Formula & Symmetry & System & Method & Result & lab value \\
\hline
pyrochlore Gd2O7Sn2 & - & - & GGA-PBEsol & a-axis lattice constant 10.46 Å; crystal density 7.705 g/cm3; average nearest-neighbor distance ⟨d_NN⟩ 2.119 Å; shortest O–neighbor distance in the first coordination shell 2.064 Å; largest O–ligand distance in the first coordination shell 2.265 Å & a = 10.46 Å (pyrochlore) \\
H6Mg2Ru & Fm-3m & +2% uniaxial strain along [111] & HSE & a-axis lattice constant 6.603 Å; crystal density 3.595 g/cm3; average nearest-neighbor distance ⟨d_NN⟩ 1.813 Å; shortest Ru–neighbor distance in the first coordination shell 1.670 Å; largest Ru–ligand distance in the first coordination shell 1.670 Å; strain averaged over the two transverse directions -0.426 % & - \\
IrNb3 & Pm-3n & +1% uniaxial strain along [111] & r²SCAN & a-axis lattice constant 5.153 Å; crystal density 11.43 g/cm3; average nearest-neighbor distance ⟨d_NN⟩ 2.650 Å; shortest Ir–neighbor distance in the first coordination shell 2.869 Å; largest Ir–ligand distance in the first coordination shell 2.892 Å; strain averaged over the two transverse directions -0.332 % & unstrained IrNb3 (A15, Pm-3n): a = 5.135 Å; unstrained IrNb3 (Pm-3n): density 11.52 g/cm³ \\
Cu2HgPbSe2Te2 & C2 & -2% uniaxial strain along [001] & r²SCAN & a-axis lattice constant 13.62 Å; lattice parameter b 6.149 Å; lattice parameter c 5.975 Å; crystal density 6.991 g/cm3; average nearest-neighbor distance ⟨d_NN⟩ 2.532 Å; shortest Te–neighbor distance in the first coordination shell 2.581 Å & - \\